Computed values

carbon at a Σ5 coincidence-site-lattice symmetric tilt boundary in fcc Cu, (210) plane and [001] tilt axis (areal solute density 1.17 atoms/nm²) was studied in PBEsol (remark: the same calculation in r2SCAN missed its lab check), where its ΔE_seg of the lowest-energy segregation site vs. the most stable bulk Cu site (negative = favourable) equals -0.87 eV.